[HSE] K2ZrO3 (Pnma): computed least direct gap = 5.29 eV, computed band gap with spin-orbit coupling = 5.28 eV
[r²SCAN+U] CoNiO₃ (P1̄), neutral O vacancy, μ_O at the O-rich limit: defect formation energy = 2.15 eV